Computed values

- the aqueous cleavage of the Si-O bond of Si(OH)2F-OSi(OH)3 (a cluster model of SiO2) by water (helped by HF), 3 further explicit waters, etchant at 1 mol/L, associative path: ωB97M-V/SMD//B3LYP-D4 (remark: this method missed its lab check) Gibbs energy barrier at 25 °C (largest rise from the reactants or any minimum reached first) 60.1 kJ/mol, log10 of the Eyring rate per bond in s⁻¹ (25 °C, 1 mol/L of etchant) 2.3, log10 of the second-order Eyring rate constant per bond in L mol⁻¹ s⁻¹ (25 °C, dilute limit) 2.3
- amorphous In-Ga-Zn-O (In:Ga:Zn = 2:3:1), O atom (bonded to 1 In and 2 Ga; to 2 In and 2 Ga without the defect; 3.09 Å from the defect) at an O vacancy (charge 0; the missing O was bonded to 3 In; nearest metals In at 1.4 Å, In at 2.1 Å, In at 2.2 Å, Ga at 3.1 Å and Zn at 3.3 Å): HSE06 on r2SCAN geometries (remark: such values missed their lab check; a learned potential made the glass) quadrupole coupling C_Q of ¹⁷O 4.95 MHz
- hydroxylated anatase TiO₂(001) surface with a terminal OH density of 4.7 nm⁻², reaction O-TiBr3* + H2O → O-TiBr2(OH)* + HBr (co-reactant's ligand exchange; following O-H* + TiBr4 → O-TiBr3* + HBr; the grafted Ti is bonded to one O and one OH of the surface), A = 1.28 nm² per surface cell: r2SCAN+rVV10 (remark: not checked against measurements) adsorption energy before reaction (negative if bound) -0.87 eV, reaction energy (from the separated reactants to the separated products) 0.10 eV, reaction energy (from the separated reactants to the separated products, at the best site found) -0.18 eV, reaction energy (from the separated reactants to the adsorbed products, before desorption) -0.32 eV, desorption energy of the gaseous product 0.42 eV
- loss of the CH₃CH(CH₂)CH₃ ligand from Al(CH₃CH(CH₂)CH₃)Cl₂* to form AlCl₂* and CH₃CH(CH₂)CH₃* on the Al-terminated (100) surface of NiAl: harmonic transition-state theory on rev-vdW-DF2 (remark: this method missed its lab check on barriers; the barrier may be far too high, as the top wasn't joined to the reactant; no saddle, as the path falls straight to the products) log10 of the forward rate constant in s⁻¹ (200 °C) 6.8, log10 of the forward rate constant in s⁻¹ (300 °C) 7.8, log10 of the forward rate constant in s⁻¹ (400 °C) 8.5, log10 of the backward rate constant in s⁻¹ (300 °C, per site at unit coverages) 7.7, log10 of the reaction probability per collision from the gas (300 °C) 0.0
- O vacancy near the amorphous Al₂O₃/amorphous SiO₂ interface, 0.5 Å into the amorphous SiO2 from interface 1, total charge 0, reaction: the O vacancy + H2 → 2 H on its cations: HISS (remark: one path at one site in one model; not checked against measurements) energy of the initial state relative to the neutral site alone and H2 in the gas 0.00 eV, energy of the transition state relative to the neutral site alone and H2 in the gas 2.54 eV, energy of the final state relative to the neutral site alone and H2 in the gas -0.45 eV
- monoclinic zirconium dioxide (P2₁/c), chlorine-aluminum pair (Cl_O–Al_Zr), charge +1, spin 1/2, on the O site with 3 Zr at a mean 2.09 Å, about C1 symmetry, nucleus: O with 4 Zr at 2.14 to 2.41 Å, 2.51 Å from the atom with the most spin: PBEsol on HSE06 geometries (remark: this charge is never the stable one) isotropic ¹⁷O hyperfine coupling a -5.04 MHz, axial ¹⁷O hyperfine coupling b (A∥ = a + 2b) -6.04 MHz, quadrupole coupling eQVzz/h of ¹⁷O -0.96 MHz, net spin on the atom (in its Voronoi cell) 0.036 electrons
- Al(CH₃)₃Cl(ads) on Ni₂Al₃(10-11) with Al termination: rev-vdW-DF2 (remark: some starts fell apart, so it may be short-lived) shortest bond from adsorbate C to surface Al 2.08 Å, shortest bond from adsorbate Cl to surface Al 2.48 Å, longest Al-C bond length within the adsorbate 2.33 Å, Al-Cl bond length within the adsorbate 2.31 Å
- amorphous ternary oxide containing indium and zinc in a mole ratio of 1 to 3, O atom (bonded to 2 In and 2 Zn; 3.24 Å from the defect) at an O vacancy holding two H (charge +2; as one H on metal and a hydroxyl; the missing O was bonded to 3 In and 1 Zn; nearest metals Zn at 1.7 Å, In at 2.0 Å, In at 2.6 Å, In at 3.0 Å and In at 3.6 Å): HSE06 on r2SCAN geometries (remark: such values missed their lab check; a learned potential made the glass; the sign means little, as η is near 1) quadrupole coupling C_Q of ¹⁷O 2.09 MHz
- zircon-type hafnium orthosilicate, substitutional titanium on the hafnium site (Ti_Hf), overall spin moment 1 μB when the defect charge is +1, 0 μB when it is 0: HISS (remark: this method missed its lab check) transition level above valence band (+1/0) 0.62 eV, transition level below conduction band (+1/0) 7.59 eV
- bixbyite In2O3 (Ia-3), Re on In's site, on the In site with 6 O neighbours at a mean 2.19 Å, net spin 1 μB at charge +3 and 2 μB at charge +2: DD-r2SCAN (remark: from an extrapolated curve; such barriers missed their lab check, and real ones can be far lower) classical capture barrier from the configuration-coordinate curves (electron capture at charge +3) 0.07 eV
- Nb (Im-3m), free-standing 1.82 nm thick (111) film, 19 atomic layers, 300 K, current along [10-1]: PBEsol + non-self-consistent spin-orbit coupling on rescaled r2SCAN geometries (remark: not checked against measurements; functionals differ widely on its moments) ballistic conductance per width (Fermi level shifted by -0.2 eV) 20.0 G₀/nm, ballistic conductance per width (Fermi level shifted by -0.1 eV) 17.0 G₀/nm, ballistic conductance per width (Fermi level shifted by +0.1 eV) 14.2 G₀/nm, ballistic conductance per width (Fermi level shifted by +0.2 eV) 13.0 G₀/nm
- gaseous Sc(thd)3, from the crystalline phase in C2/c with Z_prim = 4, one ordered configuration of the disordered structure: rev-vdW-DF2 dipole moment 1.42 D, lowest harmonic wavenumber 12 cm-1, mean Sc-O bond length 2.093 Å
- MoP (molybdenum phosphide) (P-6m2), bound N–vacancy pair, with the vacancy on the P site,: RPBE on rescaled r2SCAN geometries (remark: not checked against measurements) log10 of the vacancies per host atom needed to trap half of the N (100 °C) -45.1, log10 of the vacancies per host atom needed to trap half of the N (400 °C) -25.4, log10 of the vacancies per host atom needed to trap half of the N (800 °C) -16.3
- V at the coincidence interface of Ru(0001) with β-Si3N4(0001), one solute atom per 1.58 nm², matched at 25:3 surface cells, rotated by 30°, Si3N4 strained by 2.6% and 2.6%: PBEsol (remark: the same calculation in r2SCAN missed its lab check; an idealized interface, with no sites tried inside the Si3N4; the fracture surfaces are metastable; includes a transfer of charge that parted faces wouldn't have) Rice-Wang change in the work of separation per solute atom (negative if embrittling) (solute on the Si3N4 fracture surface) 0.84 eV
- HI on Mo(110) with 3.6 preadsorbed PF₃ per nm², in-plane cell area 1.12 nm²: optB88-vdW//rev-vdW-DF2 (remark: the same calculation in rev-vdW-DF2 missed its lab check on clean surfaces) adsorption energy (negative if bound) -1.05 eV
- c-silicon, zinc-sulfur pair (Zn_Si–S_Si), charge +1, spin 1/2, about Cs symmetry, nucleus: Zn with 3 Si at 2.34 to 2.41 Å and 1 S at 2.59 Å, part of the defect, 2.41 Å from the atom with the most spin: DD-PBE0 on HSE06 geometries (remark: probably depends on the cell's size; the sign means little, as η is near 1) quadrupole coupling eQVzz/h of ⁶⁷Zn -36.1 MHz
- heavily doped Ge (Fd-3m) with V substituting for 0.781% of the host atoms (3.4×10²⁰ cm⁻³), periodic dopants in the neutral charge state, undoped r2SCAN lattice vectors, spin-orbit effects omitted, bottom of the conduction band taken at L: LAK on r2SCAN geometries (remark: not checked against measurements) Fermi level below the valence band edge 0.175 eV, Fermi level below the conduction band edge 1.003 eV
- freestanding monolayer h-BN, one impact of a neutral 25 eV Kr atom, incident along the normal, aimed at a point 0.1 Å from the highest B atom, on a line that passes 0.10 Å from B at the top and 1.38 Å from N at the top, slab at 0 K, at the moment of the greatest force on the projectile: r2SCAN molecular dynamics (remark: one trajectory, not a mean) force on the projectile 23.2 eV/Å, distance from the projectile to the nearest B atom 1.63 Å, depth of the projectile (below the host's highest atom, negative above it) -1.37 Å, kinetic energy of the projectile 11.48 eV
- a-SiO₂ with a surface fluorine concentration of 4.1 at./nm², etch step (*O)SiF3 + H2O(g) → *OH + SiF3(OH)(g) (H2O breaking the last Si-O back bond; once the site has reacted with 2 HF), surface Si with pre-reaction bonds to F of 1.56, 1.57 and 1.57 Å and to O of 1.60 Å, of which the 1.60 Å one breaks, lateral cell area 1.45 nm²: transition-state theory on RPBE//r2SCAN+rVV10 (remark: r2SCAN+rVV10 missed its lab check on barriers; one patch of a glass that a learned potential made; one site of one small amorphous model; the surface is metastable, as it has a lower form) log10 of the rate of crossing the barrier in s⁻¹ (from the gas at 1 Torr, per free site, 25 °C) -18.3, log10 of the rate of crossing the barrier in s⁻¹ (from the gas at 1 Torr, per free site, 250 °C) -9.7, log10 of the rate of crossing the barrier in s⁻¹ (from the gas at 1 Torr, per free site, 600 °C) -5.1, log10 of the rate constant of crossing the barrier in s⁻¹ (from the adsorbed state, 25 °C) -13.3, log10 of the rate constant of crossing the barrier in s⁻¹ (from the adsorbed state, 250 °C) -2.7, log10 of the rate constant of crossing the barrier in s⁻¹ (from the adsorbed state, 600 °C) 2.9
- chlorinated m-HfO₂(-111) with 9.2 Cl/nm², reaction Hf* + 4 Cl* + CF3COOH(g) → Hf vacancy + HfCl3(CF3COO)(g) + HCl(g) at a top Hf atom (originally bonded to 4 O and 3 Cl), surface area of 1.31 nm² per cell: RPBE//r2SCAN+rVV10 (remark: r2SCAN+rVV10 missed its lab check on which materials etch; includes the strain of a crowded layer; may include a rearrangement of the surface) overall reaction energy per atom removed -2.09 eV
- AsH₃/monolayer WSe₂, freestanding, associative (non-dissociative) adsorption at 0.66 nm⁻²: ωB97M-V//r2SCAN+rVV10 (remark: not checked against measurements) adsorption energy (negative if bound) -0.23 eV
- 8-formula-unit perovskite CaTiO₃ cell containing 1 Ga and 1 Ta in place of Ti atoms, lowest-energy configuration found, zero stress, space group P1, pseudocubic axes a ≤ b ≤ c, single-domain response at 0 K and constant strain: PBEsol (remark: the same calculation in r2SCAN+rVV10 missed its lab check; a very soft mode makes the permittivity uncertain along one axis; functionals disagree over twofold along one direction; the cell is polar, so this may be a frozen ferroelectric's response; r2SCAN+rVV10 overestimates undoped CaTiO3's permittivity) lowest principal static permittivity 96.0, middle principal static permittivity 215, highest principal static permittivity 461
- wurtzite gallium(III) nitride (P6₃mc), zinc-cadmium pair (Zn_Ga–Cd_Ga), charge -1, spin 1/2, about C1 symmetry, nucleus: Ga with 4 N at 1.92 to 1.95 Å, 3.54 Å from the atom with the most spin: HSE06 quadrupole coupling eQVzz/h of ⁶⁹Ga -7.16 MHz, field-gradient asymmetry η 0.06, net spin on the atom (in its Voronoi cell) -0.002 electrons, net s spin on the atom (in its PAW sphere) -0.001 electrons, net p spin on the atom (in its PAW sphere) -0.002 electrons, net d spin on the atom (in its PAW sphere) 0.001 electrons
- H_i in a-InGaSnZnO (In:Ga:Sn:Zn = 2:1:1:2), 145-atom cell, configuration 1: HSE06 + transition-state theory with r2SCAN prefactors (remark: a learned potential made the glass; the activation energy is too high, to judge by measurements on In-Ga-Zn oxides) activation energy of the defect's diffusivity (charge +1, 100 to 400 °C) 1.34 eV, log10 of the diffusivity's Arrhenius prefactor in cm²/s (charge +1, 100 to 400 °C) -1.2
- wurtzite-type ZnO with cadmium substituted on 8.33% of the cation sites, (0001) film, equibiaxial strain +1%, one SQS realization (Zn₄₄Cd₄O₄₈), lowest unconstrained path found for polarization switching in 48 f.u.: r2SCAN (remark: not checked against measurements) switching barrier 55.1 meV per formula unit
- amorphous In-Ga-Zn oxide (In:Ga:Zn = 3:2:1), Ga atom (bonded to 4 O at 1.84 to 1.89 Å), defect-free, quenched sample 6: HSE06 on r2SCAN geometries (remark: such values missed their lab check; a learned potential made the glass) quadrupole coupling C_Q of ⁷¹Ga -8.6 MHz
- α-aluminum oxide, lanthanum-chlorine pair (La_Al–Cl_O), charge 0, spin 1/2, about C1 symmetry, nucleus: Al with 6 O at 1.80 to 2.03 Å, 4.9 Å from the atom with the most spin: HSE06 (remark: this charge is never the stable one; the isotropic part lacks core polarization) isotropic ²⁷Al hyperfine coupling a 42.1 MHz, axial ²⁷Al hyperfine coupling b (A∥ = a + 2b) 1.30 MHz
- gas-phase ligand transfer Ru(CH₂CHCH₂)₂(1,5-cod) + BH₃ → RuH(CH₂CHCH₂)(1,5-cod) + BH₂CH₂CHCH₂, cod: 1,5-cyclooctadiene: ωB97X-D3(BJ) reaction entropy at 298 K and 1 bar 78.1 J/(mol K), zero-point contribution to the reaction enthalpy -3.7 kJ/mol
- α-titanium (P6₃/mmc), substitutional rhodium dopant (Rh_Ti): RPBE (remark: the same calculation in PBEsol missed its lab check) lowest principal value of the elastic dipole (positive if it expands the crystal) -4.3 eV, middle principal value of the elastic dipole (positive if it expands the crystal) -3.4 eV, highest principal value of the elastic dipole (positive if it expands the crystal) -3.4 eV
- single Co adatom at a close-packed step of fcc Co(100): transition-state theory on r2SCAN+rVV10 with RPBE's prefactor (remark: this method missed its lab check on barriers) rate per path of descending the step by a hop (25 °C) 0.0022 s⁻¹, rate per path of descending the step by a hop (100 °C) 2.6 s⁻¹, rate per path of descending the step by a hop (250 °C) 8200 s⁻¹, rate per path of descending the step by a hop (400 °C) 710000 s⁻¹
- Pb_1 on Pd(100): PBEsol distance to the nearest Pd atom (at its lowest site) 2.70 Å, height above the clean surface's outermost atom (at its lowest site) 1.89 Å, Bader charge (at its lowest site) 0.57 e, magnitude of its Hirshfeld spin moment (at its lowest site) 0.00 μB
- Pca2_1 Hf₀.₅Zr₀.₅O₂ (001) slab in vacuum (6 cation layers), polarization parallel to c, Hf and Zr on alternate planes, 1×2 cell, 2 × (OH⁻ added at the polarization's positive face, H⁺ added at its negative face), 1 Ba substituting Hf and 1 O vacancy per 53 Å² cell, dopants in the outermost cation layer at the polarization's negative face: r2SCAN on r2SCAN+rVV10 geometries (remark: not checked against measurements) solution energy (taking up rock-salt BaO and giving off monoclinic HfO2) -2.083 eV per Ba